Calculated properties

- clean (110) surface of NiAl, surface Al atom (bonded to 6 Ni and 3 Al, and to S of the adsorbate; 0.1 Å above the adsorbate-free surface's top heavy atom) beside intact adsorbed COS, coverage 1.08 × 10¹⁴ cm⁻²: r2SCAN+rVV10 (remark: at best metastable, as a reacted form is lower) min. Al-Ni bond distance 2.40 Å, max. Al-Ni bond distance 2.60 Å, length of the shortest aluminum–aluminum bond 2.85 Å, longest Al–Al bond 2.92 Å, length of the Al-S bond to the adsorbed species 2.35 Å